Compound, Case, Method, Remark, Result
(101)-oriented α-cristobalite SiO2 with a single-silanol surface concentration of 4.9 × 10¹⁴ cm⁻², "C atom (in C7H12NZr; bonded to 3 H and N; one of 2 alike) of the adsorbed product of the step O-Zr(C5H5)(NMe2)2* → O-ZrH(C5H5)(NMe2)* + MeN=CH2 (earlier: ZrCp(NMe2)3 binds at O-H and loses NMe2 as HNMe2), adsorbate coverage of 0.61 per nm²", PBEsol ΔSCF on r2SCAN+rVV10 geometries, "its lab check passed, but had no case like this; the product may have lower forms", "core-level C 1s binding energy (from the vacuum level of the adsorbate-free surface, calibrated to one measured line) 290.91 eV"
"(2×2)-O/Ru(0001) (0.25 ML, hcp hollow)", "C atom (bonded to H, 2 C and Hf; one of 5 alike) of intact adsorbed HfCp(NMe2)3, adsorbate coverage of 0.99 per nm²", RPBE ΔSCF on r2SCAN+rVV10 geometries, "its lab check passed, but had no case like this", "core-level C 1s binding energy (from the Fermi level, calibrated to one measured line) 284.56 eV"